Calculated properties

SnSi$_{2}$ in I4/mmm, (110)-oriented surface, 11.8 Å thick layer by vdW-DF-cx (remark: doubtful: the k-mesh, or the interpolation on it, may be too coarse) => electronic DOS in a window of about ±0.2 eV centered on the Fermi energy 0.421 states/eV per atom
EuO in Fm-3m by r2SCAN (remark: doubtful) => electronic DOS in a window of about ±0.2 eV centered on the Fermi energy 0.562 states/eV per atom, spin polarisation near the Fermi level 82.16 %